DFT results

Tl4SiS4 (space group #9), Hg_Tl center (site 1 of 4), sublattice concentration 1/16
functional: DD-r²SCANH
theoretical largest spacing between adjacent energy levels near the Fermi level: 1.114 eV
theoretical E_gap (HOMO-LUMO): 1.054 eV
total spin moment m_s of the cell: 1 Bohr magnetons
largest local spin magnetic moment μ_spin: 0.217 Bohr magnetons
experimental value: undoped Tl4SiS4 (phase not stated): band gap = 2.2 eV

rubidium lithium aluminum hydride Rb2LiAlH6 (space group #225)
functional: HSE06
theoretical largest spacing between adjacent energy levels near the Fermi level: 3.286 eV
theoretical E_gap (HOMO-LUMO): 3.286 eV

MgCd5S4Te2 (space group P3m1), neutral Te vacancy (next to 1 Cd and 3 Mg), 36-atom cell
functional: LAK
theoretical largest spacing between adjacent energy levels near the Fermi level: 0.292 eV
theoretical E_gap (HOMO-LUMO): 0.292 eV

GdVO4 (gadolinium vanadate) (space group #141), Bi_V center, sublattice concentration 1/6
functional: HSE06
theoretical largest spacing between adjacent energy levels near the Fermi level: 3.716 eV
theoretical E_gap (HOMO-LUMO): 3.716 eV
total spin moment m_s of the cell: 42 Bohr magnetons
largest local spin magnetic moment μ_spin: 6.955 Bohr magnetons

ordered Hf0.6Ti0.4Se2 (space group #164)
functional: HSE06+D3(BJ)
theoretical largest spacing between adjacent energy levels near the Fermi level: 0.568 eV
theoretical E_gap (HOMO-LUMO): 0.568 eV

lithium ruthenium fluoride LiRuF6 (space group #149), Xe_i^0 center, 24-atom simulation cell
functional: M11
remark: doubtful
theoretical largest spacing between adjacent energy levels near the Fermi level: 7.678 eV

Cd3PCl3 (space group #6), As_P center, sublattice concentration 1/4
functional: r2SCAN
theoretical largest spacing between adjacent energy levels near the Fermi level: 1.522 eV
theoretical E_gap (HOMO-LUMO): 1.522 eV
experimental value: undoped Cd3PCl3 (phase not stated): optical gap = 2.7 eV (UV-visible absorption)

Pb7S5SeTe (space group #8), Cu_i^0 center, 42-atom simulation cell
functional: HSE06
theoretical largest spacing between adjacent energy levels near the Fermi level: 0.877 eV
theoretical E_gap (HOMO-LUMO): 0.000 eV

ordered Ge1.5Si1.5N4 (space group #9), V_Ge^0 center (site 1 of 3), 28-atom simulation cell
functional: PBEsol
theoretical largest spacing between adjacent energy levels near the Fermi level: 2.507 eV
theoretical E_gap (HOMO-LUMO): 0.000 eV

chalcopyrite copper gallium telluride
functional: GW (G₀W₀@PBE)
theoretical largest spacing between adjacent energy levels near the Fermi level: 1.043 eV
theoretical E_gap (HOMO-LUMO): 1.043 eV
experimental value: band gap = 1.24 eV (300 K, p-type)

BaAu2SiSe4 (space group I222), Ga substituting for Si, 1 in 4
functional: MS1
theoretical largest spacing between adjacent energy levels near the Fermi level: 0.771 eV
theoretical E_gap (HOMO-LUMO): 0.000 eV

Pb3CdS2Se2 (space group #160)
functional: HSE06
theoretical largest spacing between adjacent energy levels near the Fermi level: 1.040 eV
theoretical E_gap (HOMO-LUMO): 1.040 eV

CsCuCdSe2 (space group C2/m)
functional: DD-r²SCANH
theoretical largest spacing between adjacent energy levels near the Fermi level: 3.399 eV
theoretical E_gap (HOMO-LUMO): 3.399 eV

Pb2CdO2I2, N substituting for O in a sheet, 1 in 10
functional: HISS
remark: doubtful
theoretical largest spacing between adjacent energy levels near the Fermi level: 1.831 eV

AgInSe2O8 (space group #12), S_O center (site 2 of 3), sublattice concentration 1/32
functional: HSE06
theoretical largest spacing between adjacent energy levels near the Fermi level: 2.976 eV
theoretical E_gap (HOMO-LUMO): 2.976 eV

francium potassium gold phosphide FrKAu4P2 (space group #119), Cu_Au center, sublattice concentration 1/16
functional: HSE06
theoretical largest spacing between adjacent energy levels near the Fermi level: 1.440 eV
theoretical E_gap (HOMO-LUMO): 1.440 eV